First-principles data

compound & system & theory & remark & result \\
\hline
S-site-doped 2H-MoS2 (P63/mmc) with an atomic ratio Br/(S + Br) of 1% (3.7×10²⁰ cm⁻³) & bulk layered crystal, periodic neutral dopants, undoped r2SCAN+rVV10 lattice, site symmetry m, no SOC & LAK on r²SCAN+rVV10 geometries & not checked against measurements & calculated band gap of the pristine host 1.080 eV \\
gallium-doped InP (F-43m) with a dopant concentration of 6.1×10²⁰ atoms/cm³ (3.12% of the indium replaced) & ordered doping with neutral centers, lattice parameters constrained to undoped r2SCAN+rVV10 values, excluding spin-orbit coupling & LAK on r²SCAN geometries & not checked against measurements & calculated band gap of the pristine host 1.605 eV; calculated HOMO–LUMO gap of the doped supercell over the sampled k-points 1.576 eV \\
GaN (P63mc) with Pb on 1.39% of the Ga sites (6.1×10²⁰ cm⁻³) & periodic array of neutral dopants, at the undoped r2SCAN lattice, no spin-orbit coupling & LAK on r²SCAN geometries & not checked against measurements & calculated band gap of the pristine host 2.699 eV; calculated HOMO–LUMO gap of the doped supercell over the sampled k-points 0.439 eV \\
germanium-doped GaSb (F-43m) with a dopant concentration of 5.5×10²⁰ atoms/cm³ (3.12% of the antimony replaced) & ordered doping with neutral centers, lattice parameters constrained to undoped r2SCAN+rVV10 values, excluding spin-orbit coupling & DFT (r2SCAN) & not checked against measurements & calculated band gap of the pristine host 0.506 eV \\
MgZnO2 (Pmc21) with 12.5% of the Mg sites occupied by Sn (2.6×10²¹ cm⁻³) & ordered alloy, neutral dopants in a periodic supercell, undoped r2SCAN lattice parameters, without SOC & HSE06 on r²SCAN geometries & not checked against measurements & calculated band gap of the pristine host 3.845 eV \\
Zr-doped anatase TiO2 (I41/amd) with 1.56% of the Ti sites substituted (4.6×10²⁰ cm⁻³) & non-SOC calculation, ordered array of neutral impurities, host at its undoped r2SCAN lattice constants & TASK on r²SCAN geometries & not checked against measurements & calculated band gap of the pristine host 2.993 eV; calculated HOMO–LUMO gap of the doped supercell over the sampled k-points 3.008 eV \\
hexagonal WSe2 (2H, P63/mmc) with 6.25% Te occupancy of the Se site (2.0×10²¹ Te atoms/cm³) & layered bulk, neutral dopants in a periodic supercell, undoped r2SCAN+rVV10 lattice parameters, without SOC & r²SCAN on r²SCAN+rVV10 geometries & not checked against measurements & calculated band gap of the pristine host 1.136 eV; calculated HOMO–LUMO gap of the doped supercell over the sampled k-points 1.072 eV \\
BP (F-43m) with Mg on 3.12% of the B sites (1.3×10²¹ cm⁻³) & periodic array of neutral dopants, at the undoped r2SCAN lattice, no spin-orbit coupling & HSE06 on r²SCAN geometries & not checked against measurements & calculated band gap of the pristine host 1.961 eV \\
3C-SiC (space group F-43m) doped with 3.0×10²¹ cm⁻³ Tl occupying 6.25% of the Si sites & non-SOC calculation, ordered array of neutral impurities, host at its undoped r2SCAN lattice constants & HSE06 on r²SCAN geometries & not checked against measurements & calculated band gap of the pristine host 2.223 eV \\
diamond (Fd-3m) with B_C defects at a concentration of 1.4×10²¹ cm⁻³ (site fraction 0.781%) & non-SOC calculation, ordered array of neutral impurities, host at its undoped r2SCAN lattice constants & DFT (r2SCAN) & not checked against measurements & calculated band gap of the pristine host 4.330 eV \\
Si (Fd-3m) with Zn on 1.56% of the Si sites (7.7×10²⁰ cm⁻³) & periodic array of neutral dopants, at the undoped r2SCAN lattice, no spin-orbit coupling & HSE06 on r²SCAN geometries & not checked against measurements & calculated band gap of the pristine host 1.142 eV \\
Te-site-doped 2H-MoTe2 (P63/mmc) with an atomic ratio I/(Te + I) of 1% (2.6×10²⁰ cm⁻³) & layered bulk, neutral dopants in a periodic supercell, undoped r2SCAN+rVV10 lattice parameters, without SOC & LAK on r²SCAN+rVV10 geometries & not checked against measurements & calculated band gap of the pristine host 0.942 eV \\
Se-site-doped 2H-WSe2 (P63/mmc) with an atomic ratio Te/(Se + Te) of 1% (3.2×10²⁰ cm⁻³) & layered bulk, neutral dopants in a periodic supercell, undoped r2SCAN+rVV10 lattice parameters, without SOC & r²SCAN on r²SCAN+rVV10 geometries & not checked against measurements & calculated band gap of the pristine host 1.136 eV; calculated HOMO–LUMO gap of the doped supercell over the sampled k-points 1.128 eV \\
α-Ga2O3 (R-3c) with Sb on 3.12% of the Ga sites (1.3×10²¹ cm⁻³) & periodic array of neutral dopants, at the undoped r2SCAN lattice, no spin-orbit coupling & HSE06 on r²SCAN geometries & not checked against measurements & calculated band gap of the pristine host 4.616 eV; calculated HOMO–LUMO gap of the doped supercell over the sampled k-points 2.046 eV \\
R3m γ-InSe with 6.25% Cl_Se (Cl concentration 1.1×10²¹ cm⁻³) & bulk layered host, neutral dopant superlattice, site next to 3 In on the +z side of its layer, pristine r2SCAN+rVV10 lattice constants, without spin-orbit coupling & LAK on r²SCAN+rVV10 geometries & not checked against measurements & calculated band gap of the pristine host 1.149 eV \\
S-doped 3C-SiC (F-43m, 7.6×10²⁰ cm⁻³, 1.56% of Si sites substituted) & regular array of uncharged dopant atoms, r2SCAN-optimized cell of the undoped host, site point group -43m, spin-orbit effects omitted & TASK on r²SCAN geometries & not checked against measurements & calculated band gap of the pristine host 1.990 eV \\